DFT results

Crystal	Space group	System	experiment	Method	Result
hexagonal TiSi$_2$O$_6$	P6/mcc	-	-	DFT-HSE06	formation energy -2.96 eV/atom
orthorhombic NiP$_2$	Pnnm	interstitial H (H$_\text{i}$)	-	DFT-r2SCAN	binding energy of one added H atom -1.08 eV; volume that one added H atom takes up 5.9 Å³
Sc2CuAu	Fm-3m	-	-	DFT-r2SCAN	density 7.97 g/cm³; energy above competing phases 7 meV/atom; cohesive energy 4.41 eV/atom; states at Fermi level 0.58 per eV per atom
ilmenite-type ZnSiO$_3$	R$\bar{3}$	-	ZnSiO3 (phase not stated): formation enthalpy = -1260 kJ/mol (298 K)	DFT-HSE06	formation energy -2.26 eV/atom
rhombohedral Ca$_6$N$_2$Te$_3$	R$\bar{3}$c	-	-	the study of doping limits (r2SCAN, against HSE06's band edges)	p-type doping limit above the valence-band top 0.41 eV; n-type doping limit below the conduction-band bottom 0.05 eV
tetragonal NaBeAsO$_4$	I$\bar{4}$	-	-	DFT-r2SCAN	density 3.37 g/cm³; energy above competing phases -64 meV/atom; cohesive energy 4.81 eV/atom
orthorhombic Rb$_2$GeBr$_4$	Pnma	-	-	DFT-r2SCAN	density 3.64 g/cm³; cohesive energy 2.94 eV/atom
Zr15Ni16Sn14Sb2	I-42m	-	-	DFT-r2SCAN	mean energy of a set of vacancies 2.54 eV